Computed values

We ran LAK ΔSCF on r2SCAN geometries on an In atom (with a share of the trapped electrons; neighbours O at 2.10, 2.14, 2.16 and 2.47 Å; nearest metal Ga at 2.65 Å; 2.58 Å from the defect) at interstitial H (charge -1; as a hydroxyl; nearest metals Zn at 2.3 Å, In at 2.5 Å, Zn at 2.5 Å, In at 2.6 Å and Ga at 2.7 Å) in amorphous In-Ga-Zn oxide (In:Ga:Zn = 2:1:2) (remark: not checked against measurements; a learned potential made the glass; it may ionize in a larger cell; metals trap two of the electrons, and in HSE06 such forms are almost never as stable as charge +1; includes a lasting rearrangement of the glass; without the cell's charged background, about 0.2 eV higher per unit of positive charge) and found that its core-level In 3d binding-energy shift (relative to its element's mean in the defect-free film) is -0.94 eV.

When gold in place of an zirconium atom in amorphous Ni50Zr50 (arithmetic mean over sites) is calculated with RPBE on r2SCAN geometries (remark: not checked against measurements; a learned potential made the glass; only 2 sites gave a value), the substitution energy (against bulk Au and bulk Zr) is -0.38 eV.

We ran HSE on near-interface N_O plus H in an a-HfO2/a-In3GaZn2O8 stack (a-In3GaZn2O8 side of interface 1, d = 6.4 Å) (remark: one site in one model; includes a wider rearrangement of the stack; the passivant doesn't stay bonded at the defect; binding against interstitial H probably comes from the glass's unlike sites, not an attraction; not checked against measurements) and found that its binding energy (positive if bound) relative to interstitial H 6.3 Å into the amorphous In3GaZn2O8 (Fermi level at mid-gap of amorphous In3GaZn2O8) is 0.32 eV.

When a N-on-Ga antisite defect in gallium nitride (GaN) (μ_tot(q = 0) = 0 μB, μ_tot(q = -1) = 1 μB, q = 0 in a metastable atomic configuration) is calculated with DD-r2SCAN (remark: from an extrapolated curve; such barriers missed their lab check, and real ones can be far lower), the classical capture barrier from the configuration-coordinate curves (hole capture at charge -1) is 0.62 eV.

When interstitial Ni in MgO [Fm-3m] is calculated with HSE (remark: a lower state may be missing; less sure for a partly filled d or f shell; a charge may not be stable; the carriers may be the host's own; the host's gap may be too narrow; this method missed its lab check), the transition level above valence band (+3/+2) is 0.05 eV and the transition level below conduction band (+3/+2) is 6.49 eV.

We ran GGA-PBEsol on substitutional Y on the Al site at the 1/2⟨110⟩ 60° dislocation in cubic aluminum (Al) [Fm-3m] (b = 1/2⟨110⟩, ξ ∥ ⟨110⟩, (111) glide plane, defect repeated periodically every 8.5 Å along the line) and found that its distance from Y to its nearest atom (at the core) is 2.92 Å, its Löwdin charge of Y (at the core) is 0.11 e, its distance of its best site from the core's centre is 1.3 Å and its excess Voronoi volume of its best site in the clean core is 7.1 %.

When the C-H pair (C(N)–H(i)) in aluminum nitride (AlN) (lowest formation energy configuration for each q) is calculated with HSE (remark: the pair may not be bound; not checked against measurements), the transition level above valence band (0/-2) is 4.47 eV, the pressure coefficient of the transition level's height above the valence band (0/-2) is 12 meV/GPa and the pressure coefficient of the transition level's depth below the conduction band (0/-2) is 31 meV/GPa.

When a C atom (in C4H10Al; bonded to 3 H and C; one of 2 alike) of the adsorbed product of the step Si-H* + AlEt3 → Si-AlEt2* + C2H6 on Si(100)-(2×1) with the dangling bond of every dimer atom saturated by one H (surface coverage 0.85 nm⁻²) is calculated with r2SCAN ΔSCF on r2SCAN+rVV10 geometries (remark: its lab check passed, but had no case like this; the product may have lower forms), the core-level C 1s binding energy (from the vacuum level of the adsorbate-free surface, calibrated to one measured line) is 289.49 eV.

We ran ωB97M-V//r2SCAN+rVV10 on ethanol adsorbed on a-Si3N4 surface bearing 4.3 NH2 groups and 4.3 NH groups per nm² (1.16 nm² supercell) (remark: not checked against measurements; one patch of a glass that a learned potential made; the slab has a lower form) and found that its molecular adsorption energy (negative if bound) is -0.84 eV.

When a free-standing (111) slab of monoclinic (P21/c) Hf0.5Zr0.5O2 with 5 cation layers (alternating Hf and Zr planes, 4 O adsorbed as peroxide on each surface per 49 Å² cell) is calculated with r2SCAN+rVV10 (remark: not checked against measurements), the mean bond length of peroxide O bound to 2 cations (at the face with the higher vacuum level) is 2.19 Å, the mean Bader charge of peroxide O bound to 2 cations (at the face with the higher vacuum level) is -0.66 e, the mean bond length of peroxide O bound to 3 cations (at the face with the higher vacuum level) is 2.20 Å and the mean Bader charge of peroxide O bound to 3 cations (at the face with the higher vacuum level) is -0.79 e.

We ran LC-ωPBE-D3(BJ)/SMD//B3LYP-D4 on the attack of HF(aq) that breaks the Si–N bond of Si(NH2)2F-NHSiH3 (a cluster representing silicon nitride) (associative attack at 1 molar etchant, with 6 more water molecules included explicitly) (remark: this method missed its lab check) and found that its Gibbs energy of the fourth intermediate relative to the separated reactants (adduct, 25 °C) is -78.5 kJ/mol, its Gibbs energy of the fifth transition state relative to the separated reactants (H transfer, 25 °C) is -49.4 kJ/mol, its Gibbs energy of the fifth intermediate relative to the separated reactants (adduct, 25 °C) is -48.1 kJ/mol, its Gibbs energy of the sixth transition state relative to the separated reactants (H transfer, 25 °C) is -39.3 kJ/mol, its Gibbs energy of the sixth intermediate relative to the separated reactants (adduct, 25 °C) is -38.0 kJ/mol and its Gibbs energy of the seventh transition state relative to the separated reactants (Si-N breaks, 25 °C) is -18.3 kJ/mol.

When the reaction MoO2Cl2* + H* → MoO2Cl* + HCl* on Si-terminated tetragonal MoSi2(112) precovered with 7.3 H per nm² (1.24 nm² cell) is calculated with optB88-vdW//rev-vdW-DF2 (remark: the same calculation in rev-vdW-DF2 missed its lab check on clean surfaces' barriers; the surface itself rearranges; the layer rearranges into a higher form than its reference, and a lower one may exist; an adsorbed state may be short-lived; it may split as it lands; the barrier may be far too high, as the path may not begin at the reactant's lowest pose), the activation barrier from the separately adsorbed reactants is 2.51 eV.

We ran PBEsol ΔSCF on r2SCAN+rVV10 geometries on a Cl atom (in Cl2OV; bonded to V; one of 2 alike) of the adsorbed product of the step O-H* + VOCl3 → O-VOCl2* + HCl on α-cristobalite SiO2(101) surface with 4.9 single silanol groups per nm² (surface coverage 0.61 nm⁻²) (remark: not checked against measurements; the product may have lower forms) and found that its core-level Cl 2p3/2 binding-energy shift (relative to Cl bonded to V in gaseous VOCl3) is -0.72 eV.

When an isolated system of one neutral neon atom and one neutral selenium atom (energetically lowest electronic state obtained) is calculated with scalar-relativistic r2SCAN, the energy of the next electron configuration found above the lowest (0.5 Å apart) is 0.40 eV, the energy of the next electron configuration found above the lowest (1.8 Å apart) is 0.42 eV, the energy of the next electron configuration found above the lowest (2 Å apart) is 0.44 eV, the energy of the next electron configuration found above the lowest (2.2 Å apart) is 0.74 eV, the energy of the next electron configuration found above the lowest (2.4 Å apart) is 0.42 eV and the energy of the next electron configuration found above the lowest (2.6 Å apart) is 0.24 eV.

When rock-salt Al0.67Sc0.33N with 18.8% of the cations replaced by Be and 6.25% of the N atoms removed for charge neutrality (σ = 0, single SQS configuration, Al23Sc16Be9N45) is calculated with GGA-PBEsol (remark: not checked against measurements), the lattice constant a is 4.217 Å.

When interstitial Ru in alpha-quartz GeO2 [P3121] is calculated with r2SCAN with HSE06 band edges (remark: a lower state may be missing; less sure for a partly filled d or f shell; the host's gap may be too narrow), the transition level above valence band (+1/0) is 3.63 eV and the transition level below conduction band (+1/0) is 1.86 eV.

When the dissociation of adsorbed CH3C(CH2)(CH3)NH2 into adsorbed CH3C(CH)(CH3)NH2 and H on Ir(111) is calculated with harmonic transition-state theory on optB88-vdW//rev-vdW-DF2 (remark: the same calculation in rev-vdW-DF2 missed its lab check on barriers), the log10 of the forward rate constant in s⁻¹ (200 °C) is 8.9, the log10 of the forward rate constant in s⁻¹ (300 °C) is 9.6, the log10 of the forward rate constant in s⁻¹ (400 °C) is 10.1 and the log10 of the backward rate constant in s⁻¹ (300 °C, per site at unit coverages) is 7.0.

We ran r²SCAN on an O atom (bonded to 1 In, 1 Ga and 2 Zn; 3.99 Å from the defect) at interstitial H (charge +1; as a hydroxyl; nearest metals Ga at 2.4 Å, In at 2.6 Å, Zn at 2.8 Å, Ga at 3.2 Å and Zn at 3.3 Å) in low-density amorphous InGaZnO4 (4.75 g/cm³) (remark: not checked against measurements; a learned potential made the glass; without the cell's charged background, about 0.2 eV higher per unit of positive charge; with the core hole its sign may differ) and found that its initial-state O 1s binding-energy shift (relative to its element's mean in the defect-free film) is 0.74 eV and its initial-state O 1s binding-energy shift (relative to the same atom without the defect) is 0.04 eV.

We ran RPBE//r2SCAN+rVV10 on the reaction Mo(CO)6 → Mo(CO)5* + CO* on bare (110) face of molybdenum (1.12 nm² supercell) (remark: r2SCAN+rVV10 missed its lab check on barriers; a higher saddle may lie on the way; the adsorbed molecule has a nearly broken bond) and found that its activation barrier (from the adsorbed state) is 0.26 eV.

We ran PBE0-D3(BJ)/SMD//B3LYP-D4 with no outer waters and a literature proton hydration energy on the aqueous deprotonation step [CoF4(H2O)2]⁻ → [CoF4(OH)(H2O)]²⁻ + H⁺ (remark: the same calculation in ωB97M-V/SMD missed its lab check; the method's mean absolute error on like measurements is 4.1 log units) and found that its pKa at 25 °C is 13.1.

We ran r2SCAN+rVV10 on the reaction [C2H5O]* + Ru(EtCp)2 → EtCp* + [C2H5O]Ru(EtCp) (Ru(EtCp)2 = bis(ethylcyclopentadienyl)ruthenium) at a full inhibitor layer of ethanol (bound by EtOH + OH* → C2H5O* + H2O; 4.1 per nm²), less one molecule per cell, on amorphous TiO2 with 4.1 OH per nm² (1.46 nm² cell) (remark: not checked against measurements; one patch of a glass that a learned potential made; the separated products may be too high) and found that its reaction energy (from the separated reactants to the separated products) is 2.49 eV.

We ran rev-vdW-DF2 on the reaction Cu(hfac)2* → Cu(CF3C(O)CC(CF3)O)(hfac)* + H* on Al-terminated θ-CuAl2(001) precovered with 15.9 Al per nm² (1.83 nm² cell, hfac: hexafluoroacetylacetonate) (remark: this method missed its lab check on clean surfaces' barriers; only an estimate, as no saddle converged; it binds differently on the clean surface) and found that its energy of the transition state less that on the clean surface, both relative to the gas is 1.67 eV.

We ran ωB97M-V//ωB97X-D3(BJ) on the dissociation of FeOBr2⁻ into FeOBr and Br⁻ in the gas phase (remark: not checked against measurements; the double hybrid and the other functionals disagree) and found that its dissociation energy at 0 K is 2.63 eV.

We ran r²SCAN on a Zn atom (neighbours O at 1.96, 1.97, 1.98 and 2.01 Å; nearest metal Zn at 2.75 Å; 4.77 Å from the defect) at an O vacancy (charge +1; the missing O was bonded to 2 Ga and 2 Zn; nearest metals Ga at 1.8 Å, Ga at 1.8 Å, Zn at 2.3 Å, Zn at 2.4 Å and Zn at 3.5 Å) in amorphous Ga-Zn-O with Ga:Zn = 1:1 (remark: a learned potential made the glass; this form is never the stable one in HSE06) and found that its net s spin on the atom (in its PAW sphere) is 0.003 electrons, its net p spin on the atom (in its PAW sphere) is 0.002 electrons and its net d spin on the atom (in its PAW sphere) is 0.001 electrons.

We ran PBE0-D3(BJ)//ωB97X-D3(BJ) on dissociative electron capture by Co(OH) to form Co + OH⁻ in the gas phase (remark: not checked against measurements) and found that its thermochemical threshold energy at 0 K is 1.87 eV.

We ran ωB97M-V//ωB97X-D3(BJ) on dissociative electron ionisation of an isolated SiCl3I molecule into SiCl3⁺, atomic iodine and 2 outgoing electrons (remark: not checked against measurements) and found that its thermochemical threshold energy at 0 K is 10.83 eV.

When gaseous BiF2 (name: bismuth difluoride) is calculated with ωB97M-V//ωB97X-D3(BJ) (remark: not checked against measurements), the vertical ionization energy is 8.84 eV, the adiabatic ionization energy is 8.73 eV and the vertical electron affinity is 1.59 eV.

We ran ωB97M(2)//PBE0-D3(BJ) on the gas-phase reaction B(iBu)Cl2 → BHCl2 + Me2C=CH2 (remark: the same calculation in ωB97M-V missed its lab check) and found that its activation enthalpy at 298 K (one step) is 140.3 kJ/mol.

We ran rev-vdW-DF2 on the dissociation of adsorbed CHNH into adsorbed CNH and H on Ru(10-11) and found that its C-H distance in the transition state (breaking bond) is 1.52 Å, its magnitude of the transition state's imaginary frequency (rigid slab) is 847 cm-1, its net Bader charge on the adsorbate in the transition state is -0.67 e and its zero-point correction to the forward barrier is -0.16 eV.

When the aqueous cleavage of the Si-H bond of Si(OSiH3)2(SiH3)-H (a cluster model of silicon's native oxide) by OH⁻ (3 further explicit waters, etchant at 1 mol/L, associative path) is calculated with r2SCAN-D4/SMD//B3LYP-D4 (remark: this method missed its lab check; the change with temperature is unreliable), the log10 of the Eyring rate per bond in s⁻¹ (80 °C, 1 mol/L of etchant) is 6.3.

We ran r2SCAN-D4//ωB97X-D3(BJ) on the gas-phase dissociative ionization e⁻ + Se(SiMe3)F → SeF + SiMe3⁺ + 2 e⁻ (remark: not checked against measurements) and found that its thermochemical threshold energy at 0 K is 9.54 eV.

When an isolated system of one neutral titanium atom and one neutral yttrium atom (lowest state found, E_int/Vnn, with Vnn the nuclear repulsion energy) is calculated with scalar-relativistic r2SCAN (remark: not checked against measurements), the screening function (0.6 Å apart) is 0.0414, the screening function (0.7 Å apart) is 0.0292 and the screening function (0.8 Å apart) is 0.0204.